{"formula": "Cd1 Mg1 S1 Se1", "sg": "P4/mmm", "xc": "LDA", "density of states within about 0.4 eV of the Fermi level [states/eV per atom]": 0.150}
{"formula": "Al1 Cu1 Ni1 Zn1", "sg": "P4mm", "case": "Sn_Al, on 1 of 8 sublattice sites", "xc": "r²SCAN", "density of states within about 0.4 eV of the Fermi level [states/eV per atom]": 0.337}
{"formula": "Ba4 Cu1 Mg2 Rh1", "sg": "P6̄m2", "xc": "vdW-DF2", "density of states within about 0.4 eV of the Fermi level [states/eV per atom]": 0.882}
{"formula": "Cr2 Hf3 Ir2 Ti1", "sg": "I4mm", "xc": "optPBE-vdW", "density of states within about 0.4 eV of the Fermi level [states/eV per atom]": 0.833, "spin polarisation near the Fermi level [%]": -34.05, "largest spin moment on one atom [μB]": 1.000, "energy of mixing from Hf2CrIr and Ti2CrIr in the P4/mmm structure [meV/atom]": 23.14}
{"formula": "Hf3 Mo2 N6 Nb1", "sg": "R3", "case": "W_Hf (site 3 of 3), on 1 of 12 sublattice sites", "xc": "GGA-PBEsol", "density of states within about 0.4 eV of the Fermi level [states/eV per atom]": 0.263}
{"formula": "Al1 Fe6 Ga1 Ni8", "sg": "Cmmm", "xc": "HISS", "remark": "doubtful: the cells may be in different spin or electronic states, so their differences needn't come from the stated change", "density of states within about 0.4 eV of the Fermi level [states/eV per atom]": 0.303, "spin polarisation near the Fermi level [%]": -29.94, "largest spin moment on one atom [μB]": 3.346}
{"formula": "C2 S1 Sc4 Se1", "sg": "P6̄m2", "xc": "BLYP", "density of states within about 0.4 eV of the Fermi level [states/eV per atom]": 0.095}
{"formula": "Mo", "sg": "Im-3m", "expt.": "shear modulus = 117 GPa (297 K), Young's modulus = 325 GPa (293 K), C11 = 464.8 GPa (bcc, 298 K), C12 = 176 GPa (single crystal, 293 K, ultrasonic), C44 = 109 GPa (single crystal, 293 K)", "xc": "SG4", "density of states within about 0.4 eV of the Fermi level [states/eV per atom]": 0.672, "shear modulus (Hill average) [GPa]": 126.0, "Young's modulus (Hill average) [GPa]": 328.9, "elastic constant C11 [GPa]": 492.0, "elastic constant C12 [GPa]": 175.9, "elastic constant C44 [GPa]": 108.3}